Task: estimate the ωB97X-D3(BJ) result for the gas-phase proton-transfer reaction SiH3N(CH3)2 + HI → SiH3I + HN(CH3)2.
Answer: Si–N interatomic distance for the bond that reacts in the first reactant 1.72 Å, Si-N Mayer BO (reacting bond, reactant 1) 1.11, q_Hirshfeld(Si) in the first reactant 0.34 e, R_H–I (reacting bond in reactant 2) 1.61 Å and H–I Mayer bond order in the second reactant (reacting bond) 0.99